Compound; Case; Theory; Remark; Result
amorphous In-Zn oxide (In:Zn = 2:1); "O atom (neighbours In at 2.11 Å (which has 4 O), In at 2.18 Å (6 O), In at 2.19 Å (5 O), In at 2.23 Å (5 O); 2.67 Å from the defect) at an O vacancy holding one H (charge -1; as H on metal; the missing O was bonded to 3 In; nearest metals In at 1.7 Å, In at 1.9 Å, In at 2.2 Å, In at 3.3 Å and In at 3.7 Å)"; LAK on r2SCAN geometries; "such values missed their lab check; a learned potential made the glass; it may ionize in a larger cell; metals trap two of the electrons, and in HSE06 such forms are almost never as stable as charge +1"; "C_Q(¹⁷O) 1.81 MHz; η (EFG) 0.43"
near-interfacial V_O defect with one N atom added, a-SiO2 on a-InGaZnO4; 1.3 Å from interface 1 on the amorphous InGaZnO4 side; HSE06; "one site in one model; a lower structure may be missing; the passivant doesn't stay bonded at the defect; includes a wider rearrangement of the stack; an unsure charge correction; not checked against measurements"; "E_bind of N (isolated-atom reference, positive = stable against loss of the atom), EF at the amorphous InGaZnO4 VBM 8.10 eV; energy required to remove the N atom to a free atom, with the Fermi level at midgap of amorphous InGaZnO4 4.16 eV"